At the LDA level, Ga$_{4}$AsPSb$_{2}$ (space group C2/m, No. 12) (superlattice period 1 + 1) (remark: doubtful: it includes the strain energy of another functional's geometry) shows a formation energy from the elements of -0.03 eV atom⁻¹.

At the PBEsol level, Hf$_{2}$V$_{4}$AsP (space group C2/m, No. 12) (superlattice period 2 + 2) shows a cell volume per atom of 15.0 A^3/atom.

According to r2SCAN, CdTeSe$_{2}$ (space group C2/m, No. 12) has a mean Te–neighbor distance (4 nearest neighbors) of 2.825 Å.

At the LDA level, a sheet of Po$_{3}$Bi$_{2}$ (two monolayers stacked with a 180° twist, polonium above deeper-lying polonium) shows a binding energy per unit area between the two layers of 0.420 J m⁻².